Simulation summary

At the RPBE on rescaled r2SCAN geometries level, the substitutional-interstitial Si-O pair (Si on the Mo site) in molybdenum (Im-3m, #229) (108-site supercell) (remark: not checked against measurements; the interaction reaches far, so further shells and periodic images may matter) shows a binding energy of the lowest-energy configuration found (positive = attractive) of 0.791 eV.

According to RPBE on rescaled r2SCAN geometries, the N-O pair (N off-centre on a vacant Ni site and O off-centre on a vacant Ni site) in NiSi (Pnma) (MnP type structure, 96-site supercell) (remark: not checked against measurements; may include binding to the vacancies beside the guests; the two sharing one site, which wasn't tried, may be lower; the interaction reaches far, so further shells and periodic images may matter) has a binding energy of the lowest-energy configuration found (positive = attractive) of 1.590 eV.